Calculated properties

NaPHSe3 (C2/m) / r²SCAN / energy above the ground-state hull: 42 meV atom⁻¹ / E_coh per atom: 2.81 eV per atom / density: 3.50 g cm⁻³
orthorhombic Rb2Pt3S4 (No. 69) / r²SCAN+SOC / band gap Eg including spin-orbit coupling (r2SCAN): 1.56 eV
cubic Fr2RbYbF6 (No. 225) / r²SCAN / absolute local spin moment on Yb including SOC: 0.89 μB / total spin mag. moment incl. SO coupling: 0.92 μB per formula unit
tetragonal Pd2Ge (No. 129) / r²SCAN / imaginary part of the interband dielectric function at 3 eV: 14 / imaginary part of the interband dielectric function at 5 eV: 6.4